DFT results

| crystal | symmetry | system | theory | remark | result |
|---|---|---|---|---|---|
| Mg₃S₂Se | P6₃mc, no. 186 | - | GGA-PBEsol | - | volume 23.7 Å³ per atom |
| C₄Te₆ | P2₁/c, no. 14 | - | HSE06+D3(BJ) | doubtful: it includes the strain energy of another functional's geometry | formation energy 0.94 eV per atom |
| AlB₃N₂As₂ | Pmm2, no. 25 | - | EV93 | doubtful: the gap is so narrow that the bands may be crossed or inverted | theoretical smallest direct gap 0.202 eV |
| CoPt₂Pd₅ | I4/mmm, no. 139 | - | GGA-PBEsol | - | largest spin moment on one atom 2.110 μB |
| CaLaAuSSe₂ | Cmcm, no. 63 | - | HSE | - | theoretical band gap 1.96 eV |
| WPd₇ | I4/mmm, no. 139 | - | EAM (force field) | without LO-TO splitting | highest zone-center phonon 205 cm⁻¹ |
| ZrTi2VC4 | C2/m | - | PET-MAD-S 1.6 (machine-learned potential) | - | bulk modulus 232 GPa |
| Mg2PdO3 | Immm | on the lattice of Mg2NiO3 | PBEsol+DMFT | - | largest lasting moment of a d shell in the paramagnet 1.564 μB; largest instantaneous moment of a d shell 1.670 μB |